Al2 Br2 Ge1 Se3 in P$\bar{3}$m1, no. 164 (element: Se) was studied in DFT (r2SCAN), where its average screening-induced shift of the selenium 3d5/2 level equals 0.73 eV.